Calculated properties

According to RPBE//rev-vdW-DF2, the surface reaction Al(CH$_{3}$CH(CH$_{2}$)CH$_{3}$)3Br(ads) → Al(CH$_{3}$CH(CH$_{2}$)CH$_{3}$)3(ads) + Br(ads) on Al$_{3}$Ti(110) with Al termination (remark: this method puts whole depositions too far uphill) has a ΔE$_{rxn}$ (species adsorbed separately) of 0.24 eV. According to r2SCAN+rVV10, the reaction Si (adatom) + Ga (top layer) → Si (top layer) + Ga (adatom) (incorporation of an adatom) on clean GaN(10-10) surface (periodic surface cell, 1.32 nm²) has a mean bond length ⟨d(Si–host)⟩ in the adatom configuration of 2.07 Å and a bond length averaged over the top-layer Si atom's bonds to the host lattice of 2.06 Å. According to RPBE//r2SCAN+rVV10, the etch step SF4(g) → F (on 1 Al) + SF3 (near the surface, with no covalent bond to it), where the SF3 is held as a cation (SF4 breaking its S-F bond) on clean α-Al$_{2}$O$_{3}$(0001) surface (supercell cross-section 1.37 nm²) (remark: not checked against measurements) has an activation barrier with respect to the path's initial configuration of 0.06 eV, a ΔE$_{TS}$ vs. isolated reactants of -0.77 eV and a ΔE‡_rev of 0.16 eV. According to transition-state theory on HSE06-D3(BJ)//r2SCAN+rVV10, the reaction O-H* + MoCl5 → O-MoCl4* + HCl at a full inhibitor layer of 2,2,6,6-tetramethyl-3,5-heptanedione (enol) (bound by Hthd + OH* → C11H19O2* + H2O; 1.4 per nm²) on non-crystalline SiO$_{2}$ with 4.1 surface OH groups per square nanometer (lateral cell area 1.45 nm², under 10 Pa of gas) (remark: not checked against measurements; one patch of a glass that a learned potential made; the reference layer relaxed to a lower form; the slab has a lower form; with estimated vibrations) has a log10 of the net rate per site in s⁻¹ at 250 °C, for this reaction in the absence of competing ones of -4.8, a log10 of the net rate per site in s⁻¹ at 400 °C, for this reaction in the absence of competing ones of -4.1 and a log10 of the net rate per site in s⁻¹ at 550 °C, for this reaction in the absence of competing ones of -3.6. At the LAK with a full core hole on r2SCAN geometries level, an O atom (neighbours Ga at 1.86 Å (which has 4 O), Zn at 1.94 Å (4 O), In at 2.21 Å (5 O); 2.61 Å from the defect) at an O vacancy (charge +2; the missing O was bonded to 2 In and 2 Zn; nearest metals Zn at 2.4 Å, In at 2.4 Å, In at 2.4 Å, Zn at 2.9 Å and Zn at 3.4 Å) in amorphous indium gallium zinc oxide with an atomic ratio of In:Ga:Zn = 1:1:4 (remark: such values missed their lab check; a learned potential made the glass) shows a chemical shift of the O K absorption edge onset vs. the same atom with the defect absent of -0.38 eV and a defect-induced shift of the same atom's O K-edge absorption centroid of -0.22 eV. At the r2SCAN with HSE06 band edges level, Y on the C site in 4H-silicon carbide (Wyckoff 2a site with 4 Si neighbours, mean distance 1.89 Å, under the most favourable growth conditions, Δμ_Y = -1.62 eV and Δμ_C = -0.4 eV relative to the elemental phases) (remark: not converged with the cell's size; not checked against measurements) shows a charge-state +2 formation energy (E$_{F}$ at the VB maximum) of 7.38 eV, a charge-state +1 formation energy (E$_{F}$ at the VB maximum) of 9.47 eV, a charge-state 0 formation energy (E$_{F}$ at the VB maximum) of 12.09 eV, a charge-state -1 formation energy (E$_{F}$ at the VB maximum) of 14.69 eV and an E$_{form}$ (E$_{F}$ at midgap) of 10.51 eV. According to r2SCAN+rVV10, wurtzite ZnS containing 8.33 at.% magnesium relative to total cations (σ = 0, single SQS configuration, Zn$_{44}$Mg$_{4}$S$_{48}$) has a mean Zn charge state from Bader partitioning, positive for electron loss of 0.97 e, a mean Mg charge state from Bader partitioning, positive for electron loss of 1.67 e and a mean S charge state from Bader partitioning, positive for electron loss of -1.03 e. At the r2SCAN on r2SCAN+rVV10 geometries level, a C atom (in C11H13Hf; bonded to 2 C and Hf, and to 2 Mo of the surface) of reacted HfCp2Me2 (split into C11H13Hf (on Mo) and CH3 (on Mo)) on bare Mo(110) (coverage 0.89 per nm²) (remark: other products may be lower) shows a ground-state Bader charge of C of -0.47 e, a Bader charge of C with the core hole (hole charge included) of -1.26 e and a Bader electrons gained by the adsorbate upon core-hole creation (overestimates the charge transfer) of 0.78.